DFT results

[harmonic transition-state theory on optB88-vdW//rev-vdW-DF2] the reaction CH2NC* → CHNC* + H* on Ir(111) (remark: the same calculation in rev-vdW-DF2 missed its lab check on barriers): 200 °C forward rate constant, log10(k/s⁻¹) = 1.8, 300 °C forward rate constant, log10(k/s⁻¹) = 3.5, 400 °C forward rate constant, log10(k/s⁻¹) = 4.8, log₁₀(k_−1/s⁻¹), reverse step, per site with θ = 1 for each reacting adsorbate, T = 300 °C = 5.5
[LAK on r²SCAN geometries] amorphous In-Ga mixed oxide with a molar In-to-Ga ratio of 1:2, O atom (bonded to 2 In and 2 Ga; 3.71 Å from the defect) at an O vacancy holding one H (charge -1; as H on metal; the missing O was bonded to 4 In; nearest metals In at 2.0 Å, In at 2.1 Å, In at 2.2 Å, In at 2.8 Å and Ga at 3.3 Å) (remark: such values missed their lab check; a learned potential made the glass; metals trap two of the electrons, and in HSE06 such forms are almost never as stable as charge +1): C_Q (e²qQ/h) of ¹⁷O = 2.93 MHz
[PBE0-D3(BJ)] gaseous SnF4(NH3): shortest centre–ligand Sn–F bond length = 1.895 angstrom, longest Sn–F distance from central atom to ligand = 1.912 angstrom, Sn-L bond length (L bound through N) = 2.257 angstrom, IAO atomic charge at the Sn centre = 2.14 e, Q_Bader of the central Sn = 2.71 e
[RPBE//r²SCAN+rVV10] restructured bare (0001)-oriented beta-Si3N4 surface after exchanging 2.0 × 10¹⁴ N atoms/cm² for 3 Cl apiece, 1.50 nm² slab cell (remark: a rebuilt layer, which a real surface needn't reach): vacuum-level shift ΔE_vac from the unmodified surface, with the slab-interior potential as reference = 0.38 eV
[DFT-PBEsol] wurtzite beryllium oxide (#186), Si-for-Be substitution (SiBe), charge-neutral: separation between the silicon atom and each of its 2 nearest oxygen atoms = 1.75 angstrom, Si–O distance (3rd nearest O atom) = 1.78 angstrom, d(Si–O) for the 4th nearest O atom = 1.87 angstrom
[dielectric-dependent range-separated hybrid r²SCAN] Cr on Hf's site in free-standing monolayer 1T-HfSe2: charge state with the lowest formation energy at midgap EF = -1 e, maximum stable charge state = 0.00 e, most negative stable charge state = -1 e
[harmonic transition-state theory on optB88-vdW//rev-vdW-DF2] reaction TiBr4* + Si* → TiBr3* + SiBr* on Si-terminated C49-TiSi2(021) (axes a < c < b) (remark: the same calculation in rev-vdW-DF2 missed its lab check on barriers; the surface itself rearranges; the path may rise further; only an estimate, as no saddle converged): log₁₀(k_−1/s⁻¹), reverse step, per site with θ = 1 for each reacting adsorbate, T = 300 °C = 1.0
[optB88-vdW//rev-vdW-DF2] reaction TiCpCl3* → TiCl3* + (Cp)* on Si-terminated TiSi(210) (axes b < c < a) (remark: this method puts whole depositions too far uphill): reaction energy relative to isolated adsorbed species, without coadsorbate interactions = -0.29 eV
[DFT-HSE06] corundum (alumina), P-for-Al substitution (PAl), total spin moment of 1 μB in the -3 charge state and 0 μB in the -4 charge state (remark: one charge is never the lowest (negative U); an unsure charge correction; such energies were too low in their lab check): vertical optical transition energy for electron ionization at q = -4 = 2.80 eV, classical (Franck-Condon) emission energy for radiative hole capture at charge -4 = 5.32 eV
[ωB97M-V//ωB97X-D3(BJ)] product complex of the gas-phase ligand exchange Al(CH3CH(CH3)O)(CH3)2 + AlCl3 → Al(CH3CH(CH3)O)(CH3)Cl + Al(CH3)Cl2, spin multiplicity 1 (remark: not checked against measurements): enthalpy at 298 K with respect to the infinitely separated reactants = -239.7 kJ mol⁻¹
[rev-vdW-DF2//r²SCAN+rVV10] clean Ru(0001), reaction [C6H17N2Si]* + RuCpEt(CO)2 → [C6H17N2Si]Ru(C5H5)Et(CO)* + CO (RuCpEt(CO)2 = dicarbonyl(cyclopentadienyl)(ethyl)ruthenium) at a full inhibitor layer of bis(dimethylamino)dimethylsilane (bound by SiMe2(NMe2)2 → SiC6H17N2* + ½ H2; 1.9 per nm²), in-plane cell area 1.57 nm² (remark: not checked against measurements; an unconfirmed saddle): transition-state level, with the zero of energy at the separated reactants = 1.83 eV, ETS − EIS, with the adsorbed state as initial state (IS) = 2.35 eV
[LAK on r²SCAN geometries] amorphous In-Ga-Zn oxide (In:Ga:Zn = 1:3:6), Zn atom (bonded to 4 O at 1.85 to 2.13 Å), defect-free, quenched sample 3 (remark: such values missed their lab check; a learned potential made the glass; the sign means little, as η is near 1): ⁶⁷Zn quadrupolar coupling constant C_Q = 30.5 MHz
[ωB97M-V//ωB97X-D3(BJ)] e + MoOS → O + MoS+ + 2e (dissociative ionization, gas phase) (remark: not checked against measurements): thermodynamic threshold energy at 0 K = 13.51 eV
[HISS] oxygen vacancy near the a-HfO2/a-Al2O3 interface, d = 0.5 Å from interface 2 into a-Al2O3, first shell 2 Al / 1 Hf (remark: one site in one model; a nearby site is lower; a lower state of another sort isn't counted; not converged with the cell's size; a lower structure may be missing; the same calculation in HSE06 missed its lab check): effective U for charge state +1 = -0.14 eV
[r²SCAN on HSE06 geometries] α-quartz SiO2 (P3221), C on O's site next to Sn on Si's site, charge +1, spin 1/2, about C1 symmetry, nucleus: Si with 4 O at 1.60 to 1.68 Å, 2.87 Å from the atom with the most spin (remark: this charge is never the stable one; the isotropic part lacks core polarization): isotropic HFCC of ²⁹Si = -19.2 MHz, b(²⁹Si) (A∥ = a + 2b) = -2.25 MHz
[r²SCAN+rVV10//rev-vdW-DF2] reaction TiI4(g) + 3/2 [AlI3]2(g) + 13/2 H2(g) → Al3Ti(s) + 13 HI(g) (remark: this method missed its lab check, putting depositions too far uphill): ZPE-uncorrected reaction energy (electronic energies only) = 13.22 eV, ΔrG at 200 °C, pi = 1 bar for every gas = 9.99 eV, ΔrG at 300 °C, pi = 1 bar for every gas = 9.40 eV, ΔrG at 400 °C, pi = 1 bar for every gas = 8.83 eV
[DFT-r2SCAN] amorphous InGaZnO4, O atom (bonded to 3 Ga; 2.63 Å from the defect) at an O vacancy holding one H (charge +1; as H on metal; the missing O was bonded to 1 Ga and 2 Zn; nearest metals Ga at 1.7 Å, Zn at 2.2 Å, Zn at 2.3 Å, Ga at 3.2 Å and Ga at 3.4 Å) (remark: not checked against measurements; a learned potential made the glass; without the cell's charged background, about 0.2 eV higher per unit of positive charge; with the core hole its sign may differ): initial-state O 1s core-level binding energy shift relative to the O average in the defect-free film = 0.26 eV, initial-state O 1s core-level shift (CLS) from the same atom's binding energy in the pristine structure = -0.04 eV
[PBE0-D3(BJ)//ωB97X-D3(BJ)] gaseous ZrCl2Br⁻, singlet, anion of: bromodichlorozirconium (remark: a ground state's spin is unsure): relative electronic energy of the triplet (singlet = 0) = -0.07 eV
[DFT-r2SCAN] ruthenium aluminide (#221), under (112)[-1-11] shear, all other stress components relaxed (remark: past the first instability in r2SCAN): true shear stress at a shear strain of 24.5% = 18.0 GPa, true shear stress at a shear strain of 25.4% = 17.7 GPa, true shear stress at a shear strain of 26.2% = 17.2 GPa, true shear stress at a shear strain of 28% = 16.0 GPa
[r²SCAN on r²SCAN+rVV10 geometries] dimerized (100) surface of Si0.5Ge0.5 with (2×1) periodicity and one hydrogen atom adsorbed on each dimer atom, surface Si atom (bonded to H, Si and Ge, and to Cl of the adsorbate; level with the adsorbate-free surface's top heavy atom) beside reacted Cl2 (split into Cl (on Ge) and Cl (on Si)), coverage = 0.82/nm2 (remark: one random arrangement of the alloy; other products may be lower): Si Bader charge (ground state) = 1.36 e, Bader charge on Si in the core-hole state, including the charge of the hole = 0.44 e
[binary-encounter-Bethe (BEB) theory on Hartree-Fock orbitals with an ωB97M-V threshold] gaseous GaH2Ph, name: dihydrido(phenyl)gallium (remark: not checked against measurements): electron-impact total ionization cross section (TICS) at 70 eV = 16.1 Å², electron-impact total ionization cross section (TICS) at 100 eV = 15.7 Å², electron-impact total ionization cross section (TICS) at 200 eV = 12.5 Å², electron-impact total ionization cross section (TICS) at 500 eV = 7.47 Å², electron-impact total ionization cross section (TICS) at 1000 eV = 4.61 Å²
[r²SCAN+rVV10] short-circuited TiN(111)/Pca2_1-Hf0.5Zr0.5O2(001)/TiN(111) heterostructure with each electrode terminated by its Ti plane, 8 cation planes thick, ordered alloy, rock-salt TiN strained to fit the film, abrupt single-domain model, polarization counted from cubic fluorite, polarized from bottom to top, with one O vacancy between cation planes 3 and 4 from the bottom, on a site that is threefold in the bulk, one per 79 Å², neutral cell, planes counted from the interface that the polarization points away from (remark: not checked against measurements; the film became distorted at an interface): Bader charge averaged over the cations in cation plane 1 = 2.19 e, Bader charge averaged over the cations in cation plane 2 = 2.66 e, Bader charge averaged over the cations in cation plane 3 = 2.54 e, Bader charge averaged over the cations in cation plane 4 = 2.60 e, Bader charge averaged over the cations in cation plane 5 = 2.67 e, Bader charge averaged over the cations in cation plane 6 = 2.64 e
[r²SCAN on HSE06 geometries] diamond cubic silicon, substitutional Te impurity (TeSi), charge +1, spin 1/2, about Td symmetry, nucleus: Si with 4 Si at 2.36 Å, 4.26 Å from the atom with the most spin, mean of 12 alike (remark: probably depends on the cell's size; sensitive to the k-mesh; rough, as it's sensitive to the k-mesh; the isotropic part lacks core polarization): isotropic HFCC of ²⁹Si = -5.29 MHz, b(²⁹Si) (A∥ = a + 2b) = -0.08 MHz
[r²SCAN-D4//ωB97X-D3(BJ)] gas-phase dissociation GaMe2(NMe2) → GaMe(NMe2) + CH3 (remark: not checked against measurements): BDE at 0 K = 3.02 eV
[PBEsol ΔSCF on HSE06 geometries] SiO2 on (110) silicon (model 2), O atom (bonded to 2 Si at 1.64 Å with an angle of 128°; 3.6 Å from the defect's centre; 3.1 Å into the amorphous SiO2 from the interface) at a Si dangling bond (backed by three O) (charge 0; spin moment 1 μB; 3.5 Å into the amorphous SiO2 from the interface) in a stack (remark: atoms' shifts narrowly missed their lab check; one small model of the interface; the mean of any spin-split line): EB(O 1s, with defect) − EB(O 1s, same atom without defect) = 0.00 eV
[ωB97M-V//ωB97X-D3(BJ)] WOCl⁺ formation from gaseous WOCl2⁺ by neutral loss of Cl (remark: not checked against measurements): dissociation energy (T = 0 K) = 4.42 eV
[transition-state theory on HSE06-D3(BJ)//r²SCAN+rVV10] clean silicon (001) 2×1 surface under an equibiaxial in-plane strain of −1.5%, reaction Al (adatom) + Si (top layer) → Al (top layer) + Si (adatom) (an adatom's exchange into the top layer), in-plane supercell area 2.29 nm² (remark: not checked against measurements; a lower path may exist): decadic logarithm of the kinetic constant for passing over the barrier, k in s⁻¹, at 400 °C = 0.5, decadic logarithm of the kinetic constant for passing over the barrier, k in s⁻¹, at 600 °C = 3.4, decadic logarithm of the kinetic constant for passing over the barrier, k in s⁻¹, at 800 °C = 5.2, decadic logarithm of the kinetic constant for passing over the barrier, k in s⁻¹, at 1000 °C = 6.4
[r²SCAN + SOC] nickel hafnium antimonide Ni2HfSb (#194), after r2SCAN structural relaxation: ρλ along the a axis at constant λ = 12.1 ×10⁻¹⁶ Ω m², product of bulk resistivity and electron mean free path for current along c, with constant mean free path = 38.3 ×10⁻¹⁶ Ω m², ρλ (constant λ, from direction-averaged σ) = 15.7 ×10⁻¹⁶ Ω m²
[PBE0-D3(BJ)//ωB97X-D3(BJ)] the gas-phase ion-pair formation e⁻ + Co(SiH3)(CO)4 → Co(SiH3)(CO)3⁻ + CO⁺ + e⁻ (remark: not checked against measurements; the double hybrid and the other functionals disagree): thermodynamic threshold energy at 0 K = 13.34 eV
[optB86b-vdW] α-In2Se3 bilayer whose upper layer (4-fold side down) shifts laterally from BcCaB to CaAbC over an AcBbA lower layer (4-fold side up), biaxial strain ε = -2%, site order: bottom to top, uppercase = anion (remark: not checked against measurements; a layer's own planes slip at some shifts, so it may keep its form only by symmetry; sensitive to the choice of valence shells): shear-type domain boundary energy (Frenkel-Kontorova) = 0.597 eV/nm, Frenkel-Kontorova tensile soliton energy = 1.132 eV/nm, FK-model width of a tensile domain boundary = 6.76 nm
[DFT-r2SCAN] cubic Y2O3 (Ia-3), Al on Y's site next to interstitial H, in its lowest form at each charge (remark: one charge would lose its carrier to a band; not checked against measurements): (2+/+) charge transition level above the VBM = 0.00 eV, pressure coefficient of the (+2/+1) charge transition level with respect to the valence band edge = -14 meV/GPa, d[EC − ε(+2/+1)]/dP = 41 meV/GPa
[r²SCAN-D4//ωB97X-D3(BJ)] gas-phase dissociation Htfac → CF3C(OH)CHCO + CH3, parent molecule: trifluoroacetylacetone (enol) (remark: not checked against measurements): BDE at 0 K = 3.61 eV